Computed values

Mn2Al3Ga3 (C222) was studied in PBEsol, where its formation energy equals -0.14 eV/atom. SnZrSe4 (C2/m) was studied in r2SCAN+rVV10, where its formation energy equals -0.94 eV/atom. Within vdW-DF-cx, SrAuSn₂ (Cmcm, #63) (remark: doubtful: it includes the strain energy of another functional's geometry) is found to have a formation energy of -0.59 eV/atom. Au₅NiAs (P4/mmm, #123) was studied in LAK (remark: doubtful: it includes the strain energy of another functional's geometry), where its formation energy equals 0.24 eV/atom. AgGaTe₂ (P3m1, #156) was studied in r²SCAN, where its formation energy equals -0.14 eV/atom. Measurements on AgGaTe2 (I-42d) find a formation enthalpy of -140.2 kJ/mol. Within rev-vdW-DF2, Mo₃VTe₈ (Imm2, #44) is found to have a formation energy of -0.26 eV/atom. Within PBEsol, YCuO₃ (Pm3̄m, #221) is found to have a formation energy of -1.94 eV/atom. Within HSE06, AgAuCu₃In (P3̄m1, #164) (ordered P3̄m1 structure with 100% unlike-atom pairs) (remark: doubtful: it includes the strain energy of another functional's geometry) is found to have a formation energy of -0.05 eV/atom. MnNi₆In (P4/mmm, #123) was studied in MS2 (remark: doubtful), where its formation energy equals -0.11 eV/atom. Within HSE06, Sc₃Zr₂N₄ (R3̄m, #166) is found to have a formation energy of -1.80 eV/atom. RbNa2Au3BiAs (R3m) was studied in r²SCAN, where its formation energy equals -0.45 eV/atom. Within HSE06, TaCr₄Al₃ (P4/mmm, #123) is found to have a formation energy of -0.01 eV/atom. Within PBEsol, Sc₃O (P6₃/mcm, #193) is found to have a formation energy of -1.53 eV/atom. Within PET-OMat-S (machine-learned potential), Ru4Pt2NiAl7 (C2/m) is found to have a formation energy of -0.82 eV/atom. thoreaulite (SnTa₂O₆) was studied in PBEsol, where its formation energy equals -2.56 eV/atom. Within WC, BAl₂Sb₂As (P3m1, #156) is found to have a formation energy of 0.27 eV/atom. Within PBEsol, Ga4N2PAs (P3m1) (P3m1 order with 10% unlike pairs) is found to have a formation energy of -0.20 eV/atom. Within PBEsol, TiHf₂NbO₈ (Cm, #8) is found to have a formation energy of -3.24 eV/atom. Within PBEsol, TiPt₇ (P6̄m2, #187) is found to have a formation energy of -0.40 eV/atom. Ti3Sn5 (Pmmm) was studied in r²SCAN (remark: doubtful: it includes the strain energy of another functional's geometry), where its formation energy equals -0.08 eV/atom. Within PBEsol, Zr2IrGa3 (R-3m) is found to have a formation energy of -0.68 eV/atom. TiNbPt₃Al₃ (Pmm2, #25) was studied in HSE06 (remark: doubtful: it includes the strain energy of another functional's geometry), where its formation energy equals -0.77 eV/atom. Within SevenNet-0+D3(BJ) (machine-learned potential), CdSnCl₆ (R3̄, #148) is found to have a formation energy of -1.14 eV/atom. Within PBEsol, BaSrLiRuO₆ (F4̄3m, #216) is found to have a formation energy of -2.02 eV/atom. ordered Ba₀.₇₅Ca₀.₂₅S (P4/mmm, #123) was studied in HSE06, where its formation energy equals -2.24 eV/atom. Within HSE06, LaPd4Zn (F-43m) (remark: doubtful: it includes the strain energy of another functional's geometry) is found to have a formation energy of -0.76 eV/atom. Sr₄Ni₃Sb (Pmm2, #25) was studied in r2SCAN+rVV10, where its formation energy equals -0.23 eV/atom. Y₂IrNi₃ (R3̄m, #166) was studied in r²SCAN, where its formation energy equals -0.54 eV/atom. Within MACE-MPA-0 (machine-learned potential), Y₂Pt₃PdAl₂ (P3m1, #156) is found to have a formation energy of -1.14 eV/atom. Within r2SCAN+D3(BJ), TaPt₂S₂Se₄ (P3m1, #156) is found to have a formation energy of -0.63 eV/atom. FePdPtAu₅ (Pmm2, #25) was studied in HSE06 (remark: not the ground state), where its formation energy equals -0.09 eV/atom. Within PET-OMat-S (machine-learned potential), Sc₂RuPt (Fm3̄m, #225) is found to have a formation energy of -0.93 eV/atom.